First-principles data

Compound; Symmetry; System; Functional; Remark; Highest zone-center phonon [cm-1]
AlS2Tl; C2/c; -; DFT (PBEsol); without LO-TO splitting; 486
CdMgSTe; P3m1; -0.5% uniaxial strain along [0001]; HSEsol; without LO-TO splitting; 355